DFT results

With r2SCAN+rVV10, averaged at 300 K, we obtain for PbGaI5 [P4/n] an average hole effective mass of 0.45 m_0.
With r2SCAN, averaged at 300 K, we obtain for ZnGa$_{2}$GeO$_{6}$ [R3, no. 146] an average hole effective mass of 3.36 m_0.
Calculations on Na$_{2}$MnSbCl [P4/nmm, no. 129] with r2SCAN+rVV10, averaged at 300 K yield an average hole effective mass of 0.48 m_0.
Calculations on CdZnSeS [Pmm2, no. 25] with a calculation of effective masses (r2SCAN on HSE06's structure, without spin-orbit coupling) yield an average hole effective mass of 0.53 m_0, an electron effective mass for density of states calculations of 0.14 m_0, a smallest principal value of the conduction-band effective mass tensor of 0.15 m_0, a heaviest principal electron mass of 0.15 m_0, an interband spacing to the next-higher band at the electron band edge of 2.16 eV and a density of states effective mass of holes m$_{dh}$ of 0.92 m_0.
Measurements on ZnTe (F-43m) find a hole mass of 0.6 m_e (300 K). Calculations on ZnTe [F-43m] with r2SCAN+rVV10, averaged at 300 K yield an average hole effective mass of 0.49 m_0.
With a calculation of effective masses (r2SCAN on HSE06+D3's structure, without spin-orbit coupling), we obtain for MoTe$_{2}$ [P6$_{3}$/mmc, no. 194] an average hole effective mass of 1.25 m_0, an electron effective mass for density of states calculations of 1.46 m_0, a smallest principal value of the conduction-band effective mass tensor of 0.40 m_0, a heaviest principal electron mass of 0.46 m_0, an interband spacing to the next-higher band at the electron band edge of 0.96 eV and a density of states effective mass of holes m$_{dh}$ of 3.28 m_0.
Calculations on Ba$_{3}$AgAuO$_{5}$ [C2/c, no. 15] with r2SCAN, averaged at 300 K yield an average hole effective mass of 0.94 m_0.
Calculations on ilmenite-type NaMnCl$_{3}$ with r2SCAN+U+rVV10, averaged at 300 K yield an average hole effective mass of 6.72 m_0.
With r2SCAN+rVV10, averaged at 300 K, we obtain for RbBeAs [P6$_{3}$/mmc, no. 194] an average hole effective mass of 0.534 m_0.
In experiments on CuI (F-43m), the hole mass is 1.4 m_e (from emission band temperature shift, exciton-electron collision emission). Calculations on gamma-CuI [F-43m] with r2SCAN+D4, averaged at 300 K yield an average hole effective mass of 0.81 m_0.
With r2SCAN+rVV10, averaged at 300 K, we obtain for Pb$_{2}$InI$_{5}$ [I4/mcm, no. 140] an average hole effective mass of 0.85 m_0.
Calculations on Pb$_{2}$OSe [Pmmn, no. 59] with r2SCAN+rVV10, averaged at 300 K yield an average hole effective mass of 0.24 m_0.
Calculations on AuCl [I4$_{1}$/amd, no. 141] with r2SCAN, averaged at 300 K yield an average hole effective mass of 0.56 m_0.
Calculations on CuAlSi$_{2}$As$_{4}$ [Pc, no. 7] with r2SCAN, averaged at 300 K yield an average hole effective mass of 0.27 m_0.
With r2SCAN, averaged at 300 K, we obtain for Ba$_{2}$PbWO$_{6}$ [R$\bar{3}$, no. 148] an average hole effective mass of 0.49 m_0.
With r2SCAN+rVV10, averaged at 300 K, we obtain for Lu$_{2}$GeS$_{4}$ [C2/m, no. 12] an average hole effective mass of 1.17 m_0.
Calculations on CuFeSe2 [I-42d] with r2SCAN, averaged at 300 K yield an average hole effective mass of 0.81 m_0.
With r2SCAN, averaged at 300 K, we obtain for Th2SnN2S2 [R-3m] an average hole effective mass of 0.60 m_0.
With r2SCAN, averaged at 300 K, we obtain for SrMgIn$_{2}$O$_{5}$ [Cmcm, no. 63] an average hole effective mass of 4.10 m_0.
With a calculation of effective masses (r2SCAN on HSE06's structure, without spin-orbit coupling), we obtain for AgInS$_{2}$ [R$\bar{3}$m, no. 166] an average hole effective mass of 0.52 m_0, an electron effective mass for density of states calculations of 0.89 m_0, a smallest principal value of the conduction-band effective mass tensor of 0.32 m_0, a heaviest principal electron mass of 0.44 m_0, an interband spacing to the next-higher band at the electron band edge of 3.06 eV and a density of states effective mass of holes m$_{dh}$ of 5.31 m_0.
With r2SCAN+rVV10, averaged at 300 K, we obtain for CrSeCl [Pmmn] an average hole effective mass of 0.54 m_0.
With r2SCAN+D4, averaged at 300 K, we obtain for Li5CuI6 [P31m] an average hole effective mass of 11.04 m_0.
Calculations on GaGe$_{2}$Te [P$\bar{3}$m1, no. 164] with r2SCAN+D4, averaged at 300 K yield an average hole effective mass of 0.23 m_0.
With r2SCAN+rVV10, averaged at 300 K, we obtain for AgBiBr$_{4}$ [Imma, no. 74] an average hole effective mass of 2.20 m_0.
With r2SCAN+rVV10, averaged at 300 K, we obtain for NaMnBi [P4/nmm, no. 129] an average hole effective mass of 0.47 m_0.
Calculations on Ag$_{2}$SeO$_{3}$ [Cm, no. 8] with r2SCAN, averaged at 300 K yield an average hole effective mass of 1.79 m_0.
With r2SCAN+rVV10, averaged at 300 K, we obtain for Zr$_{2}$N$_{2}$ICl [Pmmn, no. 59] an average hole effective mass of 0.51 m_0.
Calculations on GeH [P6$_{3}$/mmc, no. 194] with r2SCAN, averaged at 300 K yield an average hole effective mass of 0.43 m_0.
With r2SCAN+rVV10, averaged at 300 K, we obtain for AgMgScCl$_{6}$ [P312, no. 149] an average hole effective mass of 2.77 m_0.
With r2SCAN+rVV10, averaged at 300 K, we obtain for InGa$_{2}$Se$_{3}$ [C2/c, no. 15] an average hole effective mass of 0.36 m_0.
Calculations on HgW2S4 [P-6m2] with r2SCAN+rVV10, averaged at 300 K yield an average hole effective mass of 0.73 m_0.
Calculations on AgLu2CuSe4 [P3m1] with a calculation of effective masses (r2SCAN on HSE06's structure, without spin-orbit coupling) yield an average hole effective mass of 0.727 m_0, an electron effective mass for density of states calculations of 4.001 m_0, a smallest principal value of the conduction-band effective mass tensor of 0.481 m_0, an interband spacing to the next-higher band at the electron band edge of 0.23 eV, a density of states effective mass of holes m$_{dh}$ of 1.321 m_0 and a minimum eigenvalue of the hole effective-mass tensor of 0.573 m_0.